## cubic UPuFeRu in F-43m
r2SCAN results
shortest Pu–Fe bond length: 2.79 Å
shortest U–Pu bond length: 2.79 Å
shortest U–Ru bond length: 2.79 Å

## hexagonal MnNi<sub>3</sub> in P6<sub>3</sub>/mmc
r2SCAN results
Ni–Ni nearest-neighbor distance: 2.46 Å
shortest Mn–Ni bond length: 2.52 Å

## tetragonal K<sub>2</sub>OsO<sub>2</sub>Br<sub>4</sub> in I4/mmm
r2SCAN+rVV10 results
shortest Os–O bond length: 1.73 Å
shortest Os–Br bond length: 2.56 Å
shortest K–Br bond length: 3.37 Å

## orthorhombic K<sub>3</sub>RuO<sub>3</sub> in Cmcm
r2SCAN results
shortest Ru–O bond length: 1.81 Å
shortest K–O bond length: 2.64 Å

## tetragonal Y<sub>2</sub>HfPt<sub>2</sub> in P4/mbm
r2SCAN results
shortest Hf–Pt bond length: 2.70 Å
shortest Y–Pt bond length: 2.96 Å

## Cs7NbIn3As5 in P-1
r2SCAN+rVV10 results
shortest Nb–As bond length: 2.40 Å
shortest In–As bond length: 2.79 Å
shortest Cs–As bond length: 3.52 Å

## orthorhombic Ti<sub>2</sub>P in Pnma
r2SCAN results
shortest Ti–P bond length: 2.45 Å

## rhombohedral Gd<sub>2</sub>H<sub>4</sub>S in R-3m
r2SCAN results
shortest Gd–H bond length: 2.19 Å
shortest Gd–S bond length: 2.87 Å

## orthorhombic Pd<sub>3</sub>Ge in Cmcm
r2SCAN results
shortest Pd–Ge bond length: 2.51 Å

## orthorhombic Sb<sub>3</sub>Te in Cmcm
r2SCAN+rVV10 results
Sb–Sb nearest-neighbor distance: 2.92 Å
Te–Te nearest-neighbor distance: 3.07 Å

## cubic antiperovskite Na<sub>3</sub>OI
r2SCAN results
shortest Na–O bond length: 2.33 Å
shortest Na–I bond length: 3.30 Å

## cubic TiVMoAl in F-43m
r2SCAN results
shortest Ti–Al bond length: 2.70 Å
shortest Ti–Mo bond length: 2.70 Å
shortest V–Mo bond length: 2.70 Å

## Y2ScRh5Si2 in P4/mbm
r2SCAN results
shortest Rh–Si bond length: 2.39 Å
shortest Y–Si bond length: 2.82 Å
shortest Sc–Rh bond length: 2.84 Å

## FrRbSb3 in Fmmm
r2SCAN+rVV10 results
Sb–Sb nearest-neighbor distance: 2.78 Å
shortest Rb–Sb bond length: 3.83 Å
shortest Fr–Sb bond length: 4.00 Å

## triclinic Ce<sub>11</sub>O<sub>20</sub> in P-1
r2SCAN+U results
shortest Ce–O bond length: 2.24 Å

## orthorhombic LuNiGa<sub>2</sub> in Cmcm
r2SCAN results
shortest Ni–Ga bond length: 2.46 Å
shortest Lu–Ni bond length: 2.77 Å

## CsRu(PO4)2 in P-3
r2SCAN results
shortest P–O bond length: 1.48 Å
shortest Ru–O bond length: 1.93 Å
shortest Cs–O bond length: 3.13 Å

## K3TaPoSe3 in R3m
r2SCAN+rVV10 results
shortest Ta–Se bond length: 2.39 Å
shortest Ta–Po bond length: 2.76 Å
shortest K–Se bond length: 3.33 Å

## monoclinic In<sub>2</sub>Se<sub>5</sub> in C2/c
r2SCAN+rVV10 results
Se–Se nearest-neighbor distance: 2.38 Å
shortest In–Se bond length: 2.54 Å

## tetragonal IrCu<sub>3</sub> in P4/nmm
r2SCAN results
Cu–Cu nearest-neighbor distance: 2.48 Å
Ir–Ir nearest-neighbor distance: 2.64 Å

## rhombohedral Na<sub>2</sub>HgZnBr<sub>6</sub> in R32
r2SCAN+rVV10 results
shortest Zn–Br bond length: 2.34 Å
shortest Hg–Br bond length: 2.55 Å
shortest Na–Br bond length: 2.89 Å

## monoclinic Li<sub>3</sub>SmDy<sub>2</sub>S<sub>6</sub> in C2/m
r2SCAN results
shortest Li–S bond length: 2.69 Å
shortest Dy–S bond length: 2.73 Å
shortest Sm–S bond length: 2.78 Å

## hexagonal Ti<sub>4</sub>InAlN<sub>2</sub> in P-6m2
r2SCAN results
shortest Ti–N bond length: 2.08 Å
shortest Ti–Al bond length: 2.83 Å
shortest Ti–In bond length: 2.97 Å

## tetragonal YPd<sub>6</sub>Ga in P4/mmm
r2SCAN results
shortest Pd–Ga bond length: 2.71 Å
Pd–Pd nearest-neighbor distance: 2.71 Å
shortest Y–Pd bond length: 2.86 Å